Calculated properties

At the DFT (r2SCAN) level, rhombohedral Cu1 Pd8 Y3 (space group R3m, No. 160) shows a nearest neighbours (Pd–Pd) of 2.65 Å, a nearest neighbours (Pd–Cu) of 2.81 Å and a nearest neighbours (Y–Pd) of 2.93 Å.
At the r²SCAN+rVV10 level, monoclinic Ag2 Bi2 K3 Rb1 (space group Pm, No. 6) shows a mean Bader charge (Rb) of 0.70 e, a mean Bader charge (K) of 0.74 e, a mean Bader charge (Ag) of -0.35 e and a mean Bader charge (Bi) of -1.11 e.
At the DFT (r2SCAN) level, tetragonal Co1 Si1 Tb1 (space group P4/nmm, No. 129) shows a mean Bader charge (Tb) of 1.41 e, a mean Bader charge (Co) of -0.58 e and a mean Bader charge (Si) of -0.83 e.
According to r²SCAN+rVV10, tetragonal Ca1 K8 Po6 (space group I-42m, No. 121) has a states at the Fermi level of 0.35 per eV per atom.
At the DFT (r2SCAN) level, Y3RhPtIn3Ge (space group P-6) shows a states at Fermi level with spin-orbit coupling of 0.44 per eV per atom.
At the DFT (r2SCAN) level, LaScAu4 (space group P4/mmm) shows an absorption of a small sphere in water (400 to 700 nm) of 20 μm²/μm³ and an absorption of a small sphere in water (700 to 1350 nm) of 5.8 μm²/μm³.
According to r²SCAN+rVV10, monoclinic CH6N8O5 (space group P21/m, No. 11) has a mean Bader charge (C) of 1.83 e, a mean Bader charge (H) of 0.55 e, a mean Bader charge (O) of -0.65 e and a mean Bader charge (N) of -0.23 e.
According to hybrid DFT (HSE06), OsHBrCl6 (space group P1) has a computed least direct gap of 1.33 eV.